Simulation summary

Task: estimate the HISS result for NbPtAl$_2$ in P4/mmm (under uniaxial strain of +1.5% in the [001] direction).
Answer: lowest optical-branch frequency at the BZ center (negative for an imaginary mode) 95.82 1/cm

Task: estimate the HSE06 result for LiAgIn$_2$S$_4$ in I$\bar{4}$.
Answer: lowest optical-branch frequency at the BZ center (negative for an imaginary mode) 56.39 1/cm

Q: What does MACE-MPA-0 (machine-learned potential) give for Ge$_3$Si$_2$ in I4$_1$/amd?
A: The lowest optical-branch frequency at the BZ center (negative for an imaginary mode) is 69.17 1/cm.

Task: estimate the HISS result for niobium monoarsenide in P4/nmm.
Answer: lowest optical-branch frequency at the BZ center (negative for an imaginary mode) 112.5 1/cm

Q: What does HSE06 give for Pb4SiGe3 in P3m1 (on the lattice of Sn4SiGe3)?
A: The lowest optical-branch frequency at the BZ center (negative for an imaginary mode) is 20.15 1/cm.

Q: What does PBEsol give for Ca$_2$ZnO$_2$I$_2$ in C2/m?
A: The lowest optical-branch frequency at the BZ center (negative for an imaginary mode) is 55.14 1/cm, the relative permittivity ε$_r$ (electronic contribution, averaged over directions) is 4.740, the isotropic average of the lattice thermal conductivity tensor at 300 K is 1.742 W m⁻¹ K⁻¹, the average lattice thermal conductivity of the isotopically pure crystal at 300 K is 1.752 W m⁻¹ K⁻¹ and the static refractive index n(0) averaged over directions is 2.177.

Task: estimate the PET-OMat-S (machine-learned potential) result for BaCu$_2$P$_2$ in P4/nmm.
Answer: lowest optical-branch frequency at the BZ center (negative for an imaginary mode) 68.42 1/cm

Task: estimate the PBEsol result for Ga$_3$AlN$_4$ in I$\bar{4}$2m (+1.2% biaxial strain parallel to (001)).
Answer: lowest optical-branch frequency at the BZ center (negative for an imaginary mode) 204.3 1/cm, isotropic average of the lattice thermal conductivity tensor at 300 K 102.1 W m⁻¹ K⁻¹, κ$_L$ perpendicular to c at 300 K 103.9 W m⁻¹ K⁻¹, c-axis lattice thermal conductivity at 300 K 98.45 W m⁻¹ K⁻¹ and average lattice thermal conductivity of the isotopically pure crystal at 300 K 110.4 W m⁻¹ K⁻¹

Task: estimate the r2SCAN result for HfTiGe$_4$ in Amm2 (-2.4% biaxial strain parallel to (001)).
Answer: lowest optical-branch frequency at the BZ center (negative for an imaginary mode) 94.89 1/cm

Task: estimate the PET-MAD-S 1.6 (machine-learned potential) result for Cd3ZnS3Te in R3m.
Answer: lowest optical-branch frequency at the BZ center (negative for an imaginary mode) 48.56 1/cm

Task: estimate the HISS result for W$_2$SiC in Imm2.
Answer: lowest optical-branch frequency at the BZ center (negative for an imaginary mode) 159.7 1/cm

Task: estimate the r2SCAN result for GaAl$_3$N$_4$ in C2/m.
Answer: lowest optical-branch frequency at the BZ center (negative for an imaginary mode) 199.9 1/cm, isotropic average of the lattice thermal conductivity tensor at 300 K 26.32 W m⁻¹ K⁻¹ and average lattice thermal conductivity of the isotopically pure crystal at 300 K 26.51 W m⁻¹ K⁻¹

Task: estimate the rev-vdW-DF2 result for tetragonal platinous sulfide.
Answer: lowest optical-branch frequency at the BZ center (negative for an imaginary mode) 103.8 1/cm

Task: estimate the HSE06+D3 result for HOF in P2$_1$2$_1$2$_1$ (external pressure of 2 GPa).
Answer: lowest optical-branch frequency at the BZ center (negative for an imaginary mode) 83.73 1/cm

Task: estimate the MACE-MPA-0 (machine-learned potential) result for Ta$_8$Ge$_3$C in P422.
Answer: lowest optical-branch frequency at the BZ center (negative for an imaginary mode) 72.00 1/cm

Q: What does HSE06 give for LuNi$_4$Sn in Cmmm?
A: The lowest optical-branch frequency at the BZ center (negative for an imaginary mode) is 58.29 1/cm.